According to PBEsol, the (100) facet of RuRh4Pt4 in I4/mmm, no. 139 (4.1 Å film) has a work function of 4.84 eV.

According to optPBE-vdW, a (010)-oriented film of Sc2Ni2Zn (about 8 Å thick (on the ordered crystal's own axes)) has a work function of 4.15 eV.

According to HSE03, the (100) surface of Sc5Sb4S in I4/mmm (8.1 Å film) has a work function of 3.88 eV.

According to HSE06, the (101) facet of AgAl3 in P4/nmm, no. 129 (11.3 Å film) has a work function of 4.23 eV.